compound & system & method & remark & In 1s binding energy shift in the initial-state approximation, relative to the In mean in the pristine film [eV] & In 1s binding energy shift without final-state effects, relative to the same atom in the absence of the defect [eV] \\
\hline
InGaZnO$_{4}$ (amorphous, low density, 5.53 g/cm³) & In atom (with a share of the trapped electrons; neighbours O at 2.11 and 2.26 Å; nearest metal Ga at 2.91 Å; 2.31 Å from the defect) at an O vacancy holding one H (charge -1; as H on metal; the missing O was bonded to 1 In, 1 Ga and 2 Zn; nearest metals Zn at 1.9 Å, Ga at 1.9 Å, In at 2.3 Å, Zn at 2.4 Å and Ga at 3.5 Å) & r2SCAN & not checked against measurements; a learned potential made the glass; it may ionize in a larger cell; metals trap two of the electrons, and in HSE06 such forms are almost never as stable as charge +1; without the cell's charged background, about 0.2 eV higher per unit of positive charge; with the core hole its sign may differ & 0.14 & 0.23 \\